According to r2SCAN+rVV10, the band of the Si-H stretch of SiH bonded to three Si (one mode per cell) at the reacting site before the step SiH3CH3(g) → SiH2CH3* + H* (at two bonded surface atoms (bare Si and bare Si)) on H/Si(110) (H-capped everywhere but the reacting site) (computational cell 1.3 nm² in area) (remark: not checked against measurements; this method's intensities are noisy on Si and Ge, and weak ones by twofold or more) has an absolute IR intensity A per cell (E-field perpendicular to the surface) of 7.1 km/mol.
At the r2SCAN+rVV10 level, the band of the rock of CH3 bonded to N (the 3rd highest in wavenumber of 5 such; 2 modes per cell) at the reacting site after the step O-H* + SiMe2(NMe2)2 → O-SiMe(NMe2)2* + CH4 on hydroxylated (101) face of α-cristobalite SiO2 with 4.9 OH nm⁻² present as single silanols (computational cell 1.6 nm² in area) (remark: not checked against measurements; the product may have lower forms) shows an absolute IR intensity A per cell (E-field perpendicular to the surface) of 11 km/mol.